When the (1 1 3) surface plane of Al1 Cu2 Pt4 Zn1 (#123) is calculated with r²SCAN, the surface energy γ is 1.8 J/m².
We ran r²SCAN on the (1 0 0) surface plane of Ag1 Ba24 F23 N8 (#8) and found that its surface energy γ is 0.2 J/m².
When the (1 3 -1) surface plane of Au1 Cu2 O4 (#15) is calculated with r²SCAN+U+rVV10, the surface energy γ is 1.4 J/m².
When the (0 1 0) surface plane of Ga1 In1 N2 (#33) is calculated with r²SCAN+rVV10, the surface energy γ is 1.9 J/m².
We ran r²SCAN on the (11-21) surface plane of In1 Pd1 Th1 (#189) and found that its surface energy γ is 1.2 J/m².
When the (1 1 -2) surface plane of Ge8 Mn9 Pd10 (#8) is calculated with r²SCAN, the surface energy γ is 1.2 J/m².
We ran r²SCAN on the (1 1 1) surface plane of Ga3 Zr1 (#221) and found that its surface energy γ is 0.7 J/m².
We ran r²SCAN+rVV10 on the (0 0 1) surface plane of orthorhombic antiperovskite Ba3GeO and found that its surface energy γ is 0.6 J/m².
We ran r²SCAN+rVV10 on the (0001) surface plane of Te6 Y5 (#166) and found that its surface energy γ is 0.1 J/m².
We ran r²SCAN+rVV10 on the (1 1 0) surface plane of Ir1 Te2 (#205) and found that its surface energy γ is 0.7 J/m².
When the (10-10) surface of Cu18In9Ga8SbO36 (P-3m1) is calculated with r²SCAN (remark: perhaps lowered by a distortion), the surface energy γ is 0.6 J/m².
We ran r²SCAN on the (1 1 0) surface plane of Ir2 Sb4 Sn1 Te1 (#58) (remark: may be polar) and found that its surface energy γ is 1.1 J/m².
We ran r²SCAN on the (120) surface of Li2Pt3Cu2 (Ibam) and found that its surface energy γ is 1.2 J/m².
When the (2 1 0) surface plane of As4 Ba4 O3 Zn5 (#53) is calculated with r²SCAN, the surface energy γ is 0.7 J/m².
We ran r²SCAN on the (1 0 1) surface plane of Al1 Co14 (#136) and found that its surface energy γ is 2.3 J/m².
When the (0001) surface plane of S1 Se1 W1 (#159) is calculated with r²SCAN+rVV10, the surface energy γ is 0.2 J/m².
When the (1 1 0) surface plane of P1 Ta1 (#109) is calculated with r²SCAN, the surface energy γ is 2.5 J/m².
When the (11-24) surface plane of Cu4 La1 Sr1 (#191) is calculated with r²SCAN, the surface energy γ is 0.9 J/m².
We ran r²SCAN on the (1 0 0) surface plane of Mg1 N4 Re2 (#58) and found that its surface energy γ is 1.5 J/m².
We ran r²SCAN on the (2 1 0) surface plane of pyrite IrSe2 and found that its surface energy γ is 0.5 J/m².
We ran r²SCAN on the (1 0 1) surface plane of Ba5 Bi1 Ni2 (#140) (remark: perhaps lowered by a distortion) and found that its surface energy γ is 0.4 J/m².
When the (1 1 4) surface plane of La1 O4 V1 (#88) is calculated with r²SCAN+rVV10, the surface energy γ is 1.0 J/m².
When the (0 2 1) surface plane of Nb1 S4 Tl3 (#62) is calculated with r²SCAN+rVV10, the surface energy γ is 0.3 J/m².
We ran r²SCAN on the (100) surface of PdHfTi2S6 (Cm) and found that its surface energy γ is 0.5 J/m².